Calculated properties

According to r²SCAN-D4//ωB97X-D3(BJ), the CH₂BrCH₂ + H⁻ channel of DEA to gaseous C₂H₅Br (parent molecule: bromoethane) (remark: not checked against measurements) has a thermochemical threshold energy at 0 K of 3.29 eV.
At the B2GP-PLYP-D3(BJ)//ωB97X-D3(BJ) level, the gas-phase dissociative electron attachment e⁻ + CH2NMe2 → NMe2⁻ + CH2 (parent molecule: dimethylaminomethyl radical) (remark: not checked against measurements) shows a thermochemical threshold energy at 0 K of 3.61 eV.
According to ωB97M-V//ωB97X-D3(BJ), the gas-phase dissociative ionization e⁻ + RuEt → Ru⁺ + C2H5 + 2 e⁻ (remark: not checked against measurements; a species has a lower, rearranged form; an atom's spin-orbit lowering may be too small) has a thermochemical threshold energy at 0 K of 9.03 eV.
At the PBE0-D3(BJ)//ωB97X-D3(BJ) level, the gas-phase dissociative ionization e⁻ + Hf(NMe2)(OMe) → Hf(OMe)⁺ + NMe2 + 2 e⁻ (remark: not checked against measurements) shows a thermochemical threshold energy at 0 K of 9.89 eV.
According to B2GP-PLYP-D3(BJ)//ωB97X-D3(BJ), the gas-phase dissociative electron attachment e⁻ + MoOCl(OEt) → MoO(OEt)⁻ + Cl (remark: not checked against measurements) has a thermochemical threshold energy at 0 K of 3.45 eV.
At the r²SCAN-D4//ωB97X-D3(BJ) level, the gas-phase dissociative ionization e⁻ + BBr3(PMe3) → BBr2(PMe3)⁺ + Br + 2 e⁻ (remark: not checked against measurements) shows a thermochemical threshold energy at 0 K of 9.35 eV.
At the PBE0-D3(BJ)//ωB97X-D3(BJ) level, the gas-phase dissociative ionization e⁻ + CoCp(CNMe) → CoCp + CNMe⁺ + 2 e⁻ (CNMe: methyl isocyanide) (remark: not checked against measurements) shows a thermochemical threshold energy at 0 K of 13.31 eV.
According to CCSD(T)//ωB97X-D3(BJ), the gas-phase dissociative ionization e⁻ + NiO2 → NiO⁺ + O + 2 e⁻ (remark: not checked against measurements; a ground state's spin is unsure) has a thermochemical threshold energy at 0 K of 11.85 eV.
At the r²SCAN-D4//ωB97X-D3(BJ) level, the gas-phase dissociative electron attachment e⁻ + SiMe3(NiPr2) → SiMe3⁻ + NiPr2 (remark: not checked against measurements) shows a thermochemical threshold energy at 0 K of 2.86 eV.
At the B2GP-PLYP-D3(BJ)//ωB97X-D3(BJ) level, the gas-phase dissociative electron attachment e⁻ + SiPhF2 → SiPhF + F⁻ (remark: not checked against measurements) shows a thermochemical threshold energy at 0 K of 1.69 eV.
At the r²SCAN-D4//ωB97X-D3(BJ) level, dissociative electron attachment to gas-phase Si₂H₃ yielding SiH₂Si⁻ + H (parent molecule: disilenyl radical) (remark: not checked against measurements) shows a thermochemical threshold energy at 0 K of 0.86 eV.
At the CCSD(T)//ωB97X-D3(BJ) level, the gas-phase dissociative ionization e⁻ + AlH(OSiMe3) → Al(OSiMe3)⁺ + H + 2 e⁻ (remark: not checked against measurements) shows a thermochemical threshold energy at 0 K of 10.01 eV.